First-principles data

## Sc2FeAl4Si2 (I4/mmm)
r2SCAN results
shear modulus: 64.7 GPa
modulus of elasticity: 161 GPa
lateral contraction ratio ν: 0.24
density: 3.44 g/cm³
bulk modulus B: 103 GPa
universal elastic anisotropy index: 0.05

## Li4 Ni1 O6 Ru1 (#5)
r²SCAN+U results
shear modulus: 72.1 GPa
modulus of elasticity: 178 GPa
lateral contraction ratio ν: 0.24
density: 4.54 g/cm³
bulk modulus B: 112 GPa
universal elastic anisotropy index: 0.46

## YAu3Zn2 (P63/mmc)
r2SCAN results
shear modulus: 30.6 GPa
modulus of elasticity: 84.1 GPa
lateral contraction ratio ν: 0.37
density: 12.1 g/cm³
bulk modulus B: 109 GPa
universal elastic anisotropy index: 0.23

## Al2 Ta1 Zr1 (#62)
r2SCAN results
shear modulus: 73.4 GPa
modulus of elasticity: 185 GPa
lateral contraction ratio ν: 0.26
density: 7.41 g/cm³
bulk modulus B: 128 GPa
universal elastic anisotropy index: 0.83